* Mn$_{2}$GeCl$_{6}$ in C2/m: r2SCAN+rVV10 (remark: doubtful) average electron effective mass 1.66 m_0